Calculated properties

According to rev-vdW-DF2, SiH3CH3_ad on the NiSi(111) facet terminated by both Ni and Si and already bearing CH2CHCH2 at a surface density of 1.7 nm⁻² (slab area 1.16 × 10⁻¹⁴ cm² per cell) has an internal C-H bond length of the adsorbate of 1.10 angstrom, an internal C-Si bond length of the adsorbate of 1.87 angstrom and a maximum Si–H bond distance in the adsorbate of 1.52 angstrom.
At the optB88-vdW//rev-vdW-DF2 level, SiFCH3/Pt(111) (remark: the same calculation in rev-vdW-DF2 missed its lab check) shows a formation energy ΔEf with respect to gaseous CH4, SiH4, HF and H2 of -3.13 eV.
At the DFT (PBEsol) level, the band of the skeletal bend at CH bonded to two C and Ru (mixed with the skeletal bend at Ru bonded to five C and two Si; bend of CH bonded to two C and Ru; the higher in wavenumber of 2 such; one mode per cell) at the reacting site after the step Si-H* + Ru(EtCp)(dmpd) → Si-Ru(EtCp)* + Hdmpd (dmpd = 2,4-dimethylpentadienyl) on H-terminated Si(100)-(2×1) (one H per dimer atom) (computational cell 1.2 nm² in area) (remark: not checked against measurements; the product may have lower forms; rough, from few k-points) shows an in-plane IR intensity per cell (x + y) of 5.3 km/mol.
According to TASK, N on Si's site near the interface of pseudomorphic Si0.75Ge0.25 on Si(001) (0.3 Å into Si from interface 1, 4-fold Si-coordinated site) (remark: one site in one model; shallow levels aren't counted) has a lowest-energy charge state with the Fermi level at the Si0.75Ge0.25 valence band edge of 0.00 e and a lowest-energy charge state with the Fermi level at the Si0.75Ge0.25 CBM of -1 e.
At the r²SCAN+rVV10 level, the band of the Si-C stretch of CH3 bonded to two Si (one mode per cell) at the reacting site after the step SiMe3(NMe2) → SiMe3* + NMe2* on clean β-Si3N4(0001) surface (computational cell 1.5 nm² in area) (remark: the product may have lower forms) shows a ⟨d⟩ of the stretching bonds of 1.917 angstrom and a k∥ (Cartesian, interatomic, along the bond) of 9.7 eV/Å².
According to transition-state theory on r²SCAN+rVV10 with PBEsol's prefactor, an adsorbed Au monomer at a type-B step (triangular microfacet) on Pd(111) (remark: this method missed its lab check on barriers; the slab's magnetism may be an artefact) has a step-edge diffusion hop rate per path along the lower side of the step at 25 °C of 5400 s⁻¹, a step-edge diffusion hop rate per path along the lower side of the step at 100 °C of 270000 s⁻¹, a step-edge diffusion hop rate per path along the lower side of the step at 250 °C of 2.4e+07 s⁻¹ and a step-edge diffusion hop rate per path along the lower side of the step at 400 °C of 2.8e+08 s⁻¹.
At the HSE06 hybrid DFT level, the point defect W_{Al} in corundum (Al2O3) (net magnetization 2 μB (q = +1), 3 μB (q = 0)) (remark: a lower state was found; such energies were too low in their lab check) shows a vertical luminescence energy for conduction-band electron capture, initial defect charge +1 of 2.71 eV, a vertical absorption energy for exciting an electron from the defect at charge 0 to the conduction band of 4.92 eV, a photon energy of vertical emission on hole capture at charge 0, if radiative of 3.19 eV and a vertical valence-band-to-defect transition energy, initial charge +1 of 5.41 eV.
At the r²SCAN with semicore states level, a Zn atom (bonded to 4 O at 1.92 to 2.07 Å) (the higher in coupling of 2 such) in amorphous In-Zn oxide (In:Zn = 1:5) (defect-free, quenched sample 6) (remark: such values missed their lab check; a learned potential made the glass) shows an electric quadrupole interaction constant C_Q(⁶⁷Zn) of 27.1 MHz.